Calculated properties

Crystal & System & Method & Remark & Wiberg index of the bond between cobalt and the ligand's endocyclic nitrogen & Minimum cobalt–water Wiberg bond index & Largest Wiberg index between cobalt and any aqua ligand \\
\hline
[Co(C3H4N2)(H2O)5]3+ (solvent: water) & octahedral, singlet, ligand bound by 1 ring N, protonated at ring N; ligand, in any protonation state: imidazole & ωB97M-V/SMD//B3LYP-D4 with no outer waters & a species may have a lower form & 0.51 & 0.28 & 0.36 \\